Crystal; System; Functional; Remark; Initial-state component of the O 1s binding energy shift with respect to the substrate line [eV]
α-cristobalite SiO2(101) with 4.9 Si-CH3 per nm²; "O atom (in O4Ru; bonded to Ru; one of 2 alike) of reacted RuO4 (turned into CH3O4Ru (with CH3 from the slab, on Si)), coverage 0.61 per nm²"; r2SCAN ΔSCF on r2SCAN+rVV10 geometries; "its lab check passed, but had no case like this; other products may be lower"; 1.94